First-principles data

crystal, case, functional, remark, result
reaction HI* + O* → OH* + I* on Si-terminated Mo5Si3(110), -, harmonic transition-state theory on r2SCAN+rVV10//rev-vdW-DF2, the same calculation in rev-vdW-DF2 missed its lab check on barriers, "log10 of the site-normalized forward rate constant in s⁻¹ at unit coverages, 200 °C 10.1; log10 of the site-normalized forward rate constant in s⁻¹ at unit coverages, 300 °C 10.5; log10 of the site-normalized forward rate constant in s⁻¹ at unit coverages, 400 °C 10.9; log10 of the reverse rate coefficient in s⁻¹ per surface site at 300 °C, for unit coverages of the reacting species -0.1"
reaction Ir(EtCp)(cod)* → Ir(cod)* + (EtCp)* on Ir(211), "cod: 1,5-cyclooctadiene", harmonic transition-state theory on rev-vdW-DF2, "this method missed its lab check on barriers; an adsorbate's ring lies on the surface, and has nearly left its metal", log10 k_fwd (s⁻¹) at 200 °C 8.0; log10 k_fwd (s⁻¹) at 300 °C 9.0; log10 k_fwd (s⁻¹) at 400 °C 9.7
the reaction ZrCp2Cl2* → Zr(cyclo[CCHCHCHCH])CpCl2* + H* on Al-terminated D023-ZrAl3(110), -, harmonic transition-state theory on rev-vdW-DF2, this method missed its lab check on barriers, "log10 k_fwd (s⁻¹) at 200 °C 5.4; log10 k_fwd (s⁻¹) at 300 °C 6.6; log10 k_fwd (s⁻¹) at 400 °C 7.5; log10 of the reverse rate coefficient in s⁻¹ per surface site at 300 °C, for unit coverages of the reacting species 3.4; log10 of the fraction of gas-phase collisions with the surface that lead to reaction at 300 °C -2.5"
reaction Ru(EtCp)(dmpd)* → Ru(cyclo[C(CH2CH3)CCHCHCH])(dmpd)* + H* on Ru(10-15) precovered with 11.8 H per nm², "1.69 nm² cell, dmpd: 2,4-dimethylpentadienyl", harmonic transition-state theory on r2SCAN+rVV10//rev-vdW-DF2, "the same calculation in rev-vdW-DF2 missed its lab check on clean surfaces' barriers; the barrier may be far too high, as the path may not begin at the reactant's lowest pose; may be too fast, as any rise to the separated fragments isn't counted", log10 k_fwd (s⁻¹) at 200 °C 4.5; log10 k_fwd (s⁻¹) at 300 °C 6.0; log10 k_fwd (s⁻¹) at 400 °C 7.1; log10 of the unblocked reaction probability per gas-surface encounter at 300 °C (no blocking by the layer) 0.0
"step Al(N,N'-dimethylacetamidinate)* → Al* + N,N'-dimethylacetamidinate* on Cu(111)", "Me-amd: N,N'-dimethylacetamidinate", harmonic transition-state theory on RPBE//rev-vdW-DF2, DFT didn't follow the whole path, "log10 k_fwd (s⁻¹) at 200 °C -12.7; log10 k_fwd (s⁻¹) at 300 °C -8.5; log10 k_fwd (s⁻¹) at 400 °C -5.6; log10 of the reverse rate coefficient in s⁻¹ per surface site at 300 °C, for unit coverages of the reacting species 11.2"
"surface step CHNH2* → NH2* + CH* on aluminum/copper-terminated η2-CuAl(001), cell axes b < c < a", -, harmonic transition-state theory on RPBE//rev-vdW-DF2, -, "log10 k_fwd (s⁻¹) at 200 °C 4.4; log10 k_fwd (s⁻¹) at 300 °C 6.1; log10 k_fwd (s⁻¹) at 400 °C 7.3; log10 of the reverse rate coefficient in s⁻¹ per surface site at 300 °C, for unit coverages of the reacting species -1.5"
TiF4* → TiF3* + F* over Al-terminated Al3Ti(110) in the presence of 3.6 CH3CH(CH2)CH3 per nm², 1.4 nm² cell, harmonic transition-state theory on RPBE//rev-vdW-DF2, "the saddle has no imaginary mode on a rigid slab; the layer rearranges into a higher form than its reference, and a lower one may exist; may be too fast, as any rise to the separated fragments isn't counted; the reactant is unbound in this method, so this means little", log10 k_fwd (s⁻¹) at 200 °C 2.6; log10 k_fwd (s⁻¹) at 300 °C 4.4; log10 k_fwd (s⁻¹) at 400 °C 5.7
reaction SiH4* + F* → SiH3* + HF* on Si-terminated IrSi(011) (axes b < a < c) precovered with 5.1 F per nm², 1.57 nm² cell, harmonic transition-state theory on r2SCAN+rVV10//rev-vdW-DF2, "the same calculation in rev-vdW-DF2 missed its lab check on clean surfaces' barriers; an adsorbed state may be short-lived; it may split as it lands; the surface itself rearranges; the layer rearranges into a higher form than its reference, and a lower one may exist; the barrier may be too high, as the path starts above the reactants' lowest state; DFT didn't follow the whole path", "log10 of the site-normalized forward rate constant in s⁻¹ at unit coverages, 200 °C 4.3; log10 of the site-normalized forward rate constant in s⁻¹ at unit coverages, 300 °C 5.6; log10 of the site-normalized forward rate constant in s⁻¹ at unit coverages, 400 °C 6.6"
the reaction CH3C(O)CHCCCH* + O* → CH2C(O)CHCCCH* + OH* on Rh(100), -, harmonic transition-state theory on rev-vdW-DF2, this method missed its lab check on barriers, "log10 of the site-normalized forward rate constant in s⁻¹ at unit coverages, 200 °C 4.3; log10 of the site-normalized forward rate constant in s⁻¹ at unit coverages, 300 °C 5.7; log10 of the site-normalized forward rate constant in s⁻¹ at unit coverages, 400 °C 6.6; log10 of the reverse rate coefficient in s⁻¹ per surface site at 300 °C, for unit coverages of the reacting species 4.6"
reaction Pt(CH3)3(Cp)* + O* → Pt(cyclo[CCHCHCHCH])(CH3)3* + OH* on Pt(111), -, harmonic transition-state theory on RPBE//rev-vdW-DF2, -, "log10 of the site-normalized forward rate constant in s⁻¹ at unit coverages, 200 °C 7.3; log10 of the site-normalized forward rate constant in s⁻¹ at unit coverages, 300 °C 8.4; log10 of the site-normalized forward rate constant in s⁻¹ at unit coverages, 400 °C 9.1"
reaction Ti(N(CH3)2)2Cl* → Ti(N(CH3)2)Cl* + N(CH3)2* on Si/Ti-terminated C54-TiSi2(131) (axes a < b < c), -, harmonic transition-state theory on rev-vdW-DF2, this method missed its lab check on barriers, "log10 k_fwd (s⁻¹) at 200 °C 2.0; log10 k_fwd (s⁻¹) at 300 °C 4.0; log10 k_fwd (s⁻¹) at 400 °C 5.4; log10 of the reverse rate coefficient in s⁻¹ per surface site at 300 °C, for unit coverages of the reacting species 2.7"
"step OH* → H* + O* on HfSi(210) (Si termination, axes b < c < a)", -, harmonic transition-state theory on rev-vdW-DF2, this method missed its lab check on barriers, "log10 k_fwd (s⁻¹) at 200 °C 1.5; log10 k_fwd (s⁻¹) at 300 °C 3.3; log10 k_fwd (s⁻¹) at 400 °C 4.6; log10 of the reverse rate coefficient in s⁻¹ per surface site at 300 °C, for unit coverages of the reacting species -2.6"
the reaction CH3CH(CH3)OH* → CH3CH(CH2)OH* + H* on Mo(110) precovered with 1.7 PhEt per nm², "1.75 nm² cell, PhEt: ethylbenzene", harmonic transition-state theory on rev-vdW-DF2, "this method missed its lab check on clean surfaces' barriers; the search may have missed a lower arrangement of the layer; may be too fast, as any rise to the separated fragments isn't counted", log10 k_fwd (s⁻¹) at 200 °C 5.9; log10 k_fwd (s⁻¹) at 300 °C 7.1; log10 k_fwd (s⁻¹) at 400 °C 8.0
reaction Mo((CH3)3CN)2(N(CH3)2)2* → Mo((CH3)3CN)(N(CH3)2)2* + (CH3)3CN* on Si-terminated tetragonal MoSi2(112) precovered with 3.6 I per nm², 1.65 nm² cell, harmonic transition-state theory on optB88-vdW//rev-vdW-DF2, "the same calculation in rev-vdW-DF2 missed its lab check on clean surfaces' barriers; the surface itself rearranges; may be too fast, as any rise to the separated fragments isn't counted", log10 k_fwd (s⁻¹) at 200 °C -10.6; log10 k_fwd (s⁻¹) at 300 °C -6.5; log10 k_fwd (s⁻¹) at 400 °C -3.7; log10 of the unblocked reaction probability per gas-surface encounter at 300 °C (no blocking by the layer) -7.1
Ti(CH3)Cl(ads) → Ti(CH3)(ads) + Cl(ads) on Ti5Si3(0001) with mixed Si/Ti termination, -, harmonic transition-state theory on r2SCAN+rVV10//rev-vdW-DF2, "the same calculation in rev-vdW-DF2 missed its lab check on barriers; run without spin, with rev-vdW-DF2's change with spin added; the program warned about an electronic state", "log10 k_fwd (s⁻¹) at 200 °C 7.6; log10 k_fwd (s⁻¹) at 300 °C 8.5; log10 k_fwd (s⁻¹) at 400 °C 9.1; log10 of the reverse rate coefficient in s⁻¹ per surface site at 300 °C, for unit coverages of the reacting species 5.2"
reaction Ni(EtCp)2* → Ni(cyclo[C(CHCH3)CHCHCHCH])(EtCp)* + H* on Ni/Si-terminated NiSi(010) (axes b < a < c), -, harmonic transition-state theory on r2SCAN+rVV10//rev-vdW-DF2, the same calculation in rev-vdW-DF2 missed its lab check on barriers, log10 k_fwd (s⁻¹) at 200 °C 5.9; log10 k_fwd (s⁻¹) at 300 °C 7.1; log10 k_fwd (s⁻¹) at 400 °C 8.0; log10 of the fraction of gas-phase collisions with the surface that lead to reaction at 300 °C 0.0